Simulation summary

Ca₆Ta₇N₁₄ (No. 2)
functional: DFT (r2SCAN)
energy of formation: -1.4 eV/atom

LiNiCr(PO₄)₂ (No. 7)
functional: r²SCAN+U
energy of formation: -2.3 eV/atom

Na₂ZnTiO₄ (No. 5), no spin
functional: r²SCAN+U
energy of formation: -2.4 eV/atom

Ta2V3Al (P63/mmc)
functional: DFT-PBEsol
energy of formation: -0.2 eV/atom